First-principles data

Crystal  Symmetry  Method  Result
La4O4Se3  Amm2, no. 38  r2SCAN  maximum longitudinal piezoelectric coefficient e_33* 1.23 C/m²; abs(d_h) 1.1 pC/N; maximum longitudinal g coefficient 177 mV m/N; largest squared thickness coupling factor 5.3 %; highest electromechanical coupling k² in the thickness-shear mode 42.9 %; maximum e_31,f 2.79 C/m²
InCu2BSe4  I-4, no. 82  r2SCAN  maximum longitudinal piezoelectric coefficient e_33* 0.15 C/m²; largest longitudinal piezoelectric modulus d 1.8 pC/N; largest shear piezoelectric modulus d 4.0 pC/N; abs(d_h) 0.0 pC/N; maximum longitudinal g coefficient 17.4 mV m/N; largest squared thickness coupling factor 0.2 %
Mn2MgGe4O12  C2, no. 5  r2SCAN+U and HSE06  maximum longitudinal piezoelectric coefficient e_33* 0.47 C/m²; largest longitudinal piezoelectric modulus d 3.3 pC/N; largest shear piezoelectric modulus d 7.0 pC/N; abs(d_h) 2.4 pC/N; maximum longitudinal g coefficient 41.1 mV m/N; largest squared thickness coupling factor 1.5 %
ZrRhBi  F-43m  r2SCAN  maximum longitudinal piezoelectric coefficient e_33* 0.67 C/m²; largest longitudinal piezoelectric modulus d 6.0 pC/N; largest shear piezoelectric modulus d 10.5 pC/N; abs(d_h) 0.0 pC/N; maximum longitudinal g coefficient 27.5 mV m/N; largest squared thickness coupling factor 1.0 %
AlInMnF6  P312, no. 149  r2SCAN+U and HSE06  maximum longitudinal piezoelectric coefficient e_33* 0.41 C/m²; largest longitudinal piezoelectric modulus d 17.9 pC/N; largest shear piezoelectric modulus d 37.4 pC/N; abs(d_h) 0.0 pC/N; maximum longitudinal g coefficient 189 mV m/N; largest squared thickness coupling factor 2.6 %
Ti3ZrPb4O12  I4mm, no. 107  r2SCAN  maximum longitudinal piezoelectric coefficient e_33* 4.89 C/m²; largest longitudinal piezoelectric modulus d 121 pC/N; largest shear piezoelectric modulus d 108 pC/N; abs(d_h) 73.3 pC/N; maximum longitudinal g coefficient 244 mV m/N; largest squared thickness coupling factor 50.4 %
NiCr3P4O16  Pm, no. 6  r2SCAN+U and HSE06  maximum longitudinal piezoelectric coefficient e_33* 0.24 C/m²; largest longitudinal piezoelectric modulus d 1.9 pC/N; largest shear piezoelectric modulus d 4.3 pC/N; abs(d_h) 0.3 pC/N; maximum longitudinal g coefficient 24.4 mV m/N; largest squared thickness coupling factor 0.4 %
K2S2  P-62m, no. 189  r2SCAN+rVV10 and r2SCAN  maximum longitudinal piezoelectric coefficient e_33* 0.05 C/m²; largest longitudinal piezoelectric modulus d 2.5 pC/N; largest shear piezoelectric modulus d 5.0 pC/N; abs(d_h) 0.0 pC/N; maximum longitudinal g coefficient 60.5 mV m/N; largest squared thickness coupling factor 0.1 %
BiCa2SbO6  R3, no. 146  r2SCAN  maximum longitudinal piezoelectric coefficient e_33* 2.36 C/m²; largest longitudinal piezoelectric modulus d 25.2 pC/N; largest shear piezoelectric modulus d 23.8 pC/N; abs(d_h) 13.6 pC/N; maximum longitudinal g coefficient 104 mV m/N; largest squared thickness coupling factor 18.4 %
ZrMgSr2S5  Cmc21, no. 36  r2SCAN  maximum longitudinal piezoelectric coefficient e_33* 0.89 C/m²; largest longitudinal piezoelectric modulus d 20.2 pC/N; largest shear piezoelectric modulus d 17.8 pC/N; abs(d_h) 17.8 pC/N; maximum longitudinal g coefficient 133 mV m/N; largest squared thickness coupling factor 11.1 %
AgCNH2S2  I-42d, no. 122  r2SCAN  maximum longitudinal piezoelectric coefficient e_33* 0.09 C/m²; largest longitudinal piezoelectric modulus d 2.4 pC/N; largest shear piezoelectric modulus d 5.8 pC/N; abs(d_h) 0.0 pC/N; maximum longitudinal g coefficient 30.9 mV m/N; largest squared thickness coupling factor 0.1 %
ZnHgTe2  P-4m2, no. 115  r2SCAN+rVV10 and r2SCAN  maximum longitudinal piezoelectric coefficient e_33* 0.14 C/m²; abs(d_h) 0.0 pC/N; maximum longitudinal g coefficient 19.2 mV m/N; largest squared thickness coupling factor 0.2 %; highest electromechanical coupling k² in the thickness-shear mode 0.6 %; maximum e_31,f 0.15 C/m²
CdMgSe2  P3m1, no. 156  r2SCAN+rVV10 and r2SCAN  maximum longitudinal piezoelectric coefficient e_33* 0.38 C/m²; largest longitudinal piezoelectric modulus d 8.9 pC/N; largest shear piezoelectric modulus d 13.2 pC/N; abs(d_h) 0.1 pC/N; maximum longitudinal g coefficient 115 mV m/N; largest squared thickness coupling factor 2.4 %
Ge5Si11  P1  r2SCAN  maximum longitudinal piezoelectric coefficient e_33* 0.00 C/m²; largest longitudinal piezoelectric modulus d 0.0 pC/N; largest shear piezoelectric modulus d 0.0 pC/N; abs(d_h) 0.0 pC/N; maximum longitudinal g coefficient 0.2 mV m/N; largest squared thickness coupling factor 0.0 %
NbCu2KS4  Ama2, no. 40  r2SCAN  maximum longitudinal piezoelectric coefficient e_33* 0.32 C/m²; abs(d_h) 1.8 pC/N
NiBaF5  P212121, no. 19  r2SCAN+U and HSE06  maximum longitudinal piezoelectric coefficient e_33* 0.08 C/m²; largest longitudinal piezoelectric modulus d 1.4 pC/N; largest shear piezoelectric modulus d 3.3 pC/N; abs(d_h) 0.0 pC/N; maximum longitudinal g coefficient 19.6 mV m/N; largest squared thickness coupling factor 0.1 %
TiMnCoSi  F-43m  r2SCAN  maximum longitudinal piezoelectric coefficient e_33* 0.81 C/m²; largest longitudinal piezoelectric modulus d 2.7 pC/N; largest shear piezoelectric modulus d 4.7 pC/N; abs(d_h) 0.0 pC/N; maximum longitudinal g coefficient 5.7 mV m/N; largest squared thickness coupling factor 0.3 %
Ca3Si2O7  Ima2  r2SCAN  maximum longitudinal piezoelectric coefficient e_33* 0.32 C/m²; largest longitudinal piezoelectric modulus d 3.6 pC/N; largest shear piezoelectric modulus d 7.7 pC/N; abs(d_h) 0.5 pC/N; maximum longitudinal g coefficient 44.2 mV m/N; largest squared thickness coupling factor 0.9 %
NH4MnAs3S6  R3  r2SCAN and PBEsol+U  maximum longitudinal piezoelectric coefficient e_33* 0.38 C/m²; largest longitudinal piezoelectric modulus d 19.3 pC/N; abs(d_h) 13.1 pC/N; maximum longitudinal g coefficient 194 mV m/N; largest squared thickness coupling factor 6.3 %; maximum e_31,f 0.25 C/m²
BeCdTe2  Cm, no. 8  r2SCAN+rVV10 and r2SCAN  maximum longitudinal piezoelectric coefficient e_33* 0.06 C/m²; largest longitudinal piezoelectric modulus d 0.8 pC/N; largest shear piezoelectric modulus d 1.5 pC/N; abs(d_h) 0.6 pC/N; maximum longitudinal g coefficient 9.2 mV m/N; largest squared thickness coupling factor 0.0 %
Bi4Te5S  Cm  r2SCAN+rVV10 and r2SCAN  maximum longitudinal piezoelectric coefficient e_33* 0.49 C/m²; largest longitudinal piezoelectric modulus d 17.4 pC/N; largest shear piezoelectric modulus d 36.6 pC/N; abs(d_h) 9.5 pC/N; maximum longitudinal g coefficient 60.2 mV m/N; largest squared thickness coupling factor 1.7 %
ScIn3S6  R3  r2SCAN  maximum longitudinal piezoelectric coefficient e_33* 0.16 C/m²; largest longitudinal piezoelectric modulus d 2.2 pC/N; largest shear piezoelectric modulus d 5.1 pC/N; abs(d_h) 0.8 pC/N; maximum longitudinal g coefficient 13.3 mV m/N; largest squared thickness coupling factor 0.1 %
RuSnCrO6  P42nm, no. 102  PBEsol+U  maximum longitudinal piezoelectric coefficient e_33* 0.31 C/m²; largest longitudinal piezoelectric modulus d 1.1 pC/N; largest shear piezoelectric modulus d 2.2 pC/N; abs(d_h) 1.3 pC/N; maximum longitudinal g coefficient 5.9 mV m/N; largest squared thickness coupling factor 0.2 %
MgZnSn2As4  I-4  r2SCAN+rVV10 and r2SCAN  maximum longitudinal piezoelectric coefficient e_33* 0.02 C/m²; largest longitudinal piezoelectric modulus d 0.2 pC/N; largest shear piezoelectric modulus d 0.8 pC/N; abs(d_h) 0.0 pC/N; maximum longitudinal g coefficient 1.8 mV m/N; largest squared thickness coupling factor 0.0 %